Calculated properties

the reaction Ir(EtCp)(cod)* → Ir(cod)* + (EtCp)* on Ir(211) precovered with 7.7 CO per nm², 1.82 nm² cell, cod: 1,5-cyclooctadiene / rev-vdW-DF2 (remark: this method missed its lab check on clean surfaces' barriers; the clean surface was searched harder than the layer; DFT didn't follow the whole path; it binds differently on the clean surface) / change in apparent activation energy relative to the clean surface, both measured from the gas phase 2.95 eV
reaction MoCp2Cl2* → Mo(cyclo[CCHCHCHCH])CpCl2* + H* on Mo(110) precovered with 11.4 O per nm², slab area 1.75 × 10⁻¹⁴ cm² per cell / r²SCAN+rVV10//rev-vdW-DF2 (remark: the same calculation in rev-vdW-DF2 missed its lab check on clean surfaces' barriers; the layer has a lower arrangement that the search missed; the layer rearranges into a higher form than its reference, and a lower one may exist; it binds differently on the clean surface) / change in apparent activation energy relative to the clean surface, both measured from the gas phase 1.29 eV
the reaction Co(CO)3(NO)* → Co(CO)2(NO)* + CO* on Si-terminated CoSi2(111) precovered with 8.1 Cl per nm², 1.12 nm² cell / rev-vdW-DF2 (remark: this method missed its lab check on clean surfaces' barriers; the surface itself rearranges; the clean surface's value is doubtful) / change in apparent activation energy relative to the clean surface, both measured from the gas phase 1.12 eV
loss of one H atom from adsorbed Rh(CH2CHCH2)3 to the Rh(111) surface, leaving Rh(CH2CHCH2)2(CH2CHCH)* and H*, at a CO precoverage of 7.6 per nm², slab area 1.57 × 10⁻¹⁴ cm² per cell / optB88-vdW//rev-vdW-DF2 (remark: the same calculation in rev-vdW-DF2 missed its lab check on clean surfaces' barriers; the clean surface's value is doubtful) / change in apparent activation energy relative to the clean surface, both measured from the gas phase -0.90 eV